## gold indium antimonide Au5In2Sb2 in P-3m1, No. 164, (11-20) facet, 8.2 Å film
BEEF-vdW results
remark: doubtful: it includes the strain energy of another functional's geometry
surface energy σ: 0.46 J m⁻²